DFT results

CoRu (space group Pmma, #51) by r²SCAN → vib. free energy (50 K) 36 meV per atom, vib. free energy (100 K) 34 meV per atom, vib. free energy (200 K) 20 meV per atom, vib. free energy (298 K) -5 meV per atom, vib. free energy (600 K) -123 meV per atom, vib. free energy (1000 K) -338 meV per atom
Mg₃SeO₆ (space group R-3, #148) by r²SCAN → vib. free energy (50 K) 79 meV per atom, vib. free energy (100 K) 79 meV per atom, vib. free energy (200 K) 74 meV per atom, vib. free energy (298 K) 62 meV per atom, vib. free energy (600 K) -5 meV per atom, vib. free energy (1000 K) -149 meV per atom
YBr₃ (yttrium tribromide) (space group R-3, #148) by r2SCAN+rVV10 → vib. free energy (50 K) 19 meV per atom, vib. free energy (100 K) 11 meV per atom, vib. free energy (200 K) -18 meV per atom, vib. free energy (298 K) -60 meV per atom, vib. free energy (600 K) -230 meV per atom, vib. free energy (1000 K) -517 meV per atom
Sr5Ga2N4 (space group Cmce) by r²SCAN → vib. free energy (50 K) 40 meV per atom, vib. free energy (100 K) 37 meV per atom, vib. free energy (200 K) 20 meV per atom, vib. free energy (298 K) -7 meV per atom, vib. free energy (600 K) -130 meV per atom, vib. free energy (1000 K) -351 meV per atom